DFT results

Co2HfSiGe in Cmcm
functional: optB88-vdW
remark: doubtful: it includes the strain energy of another functional's geometry
energy relative to the composition-weighted average of Co2HfSi2 and Co2HfGe2 in their I4/mmm forms: 1.480 meV/atom

Al5Ni in P4/mmm, (1 1 0) surface, 5.9 Å film
functional: HISS
calculated bandgap: 0.00 eV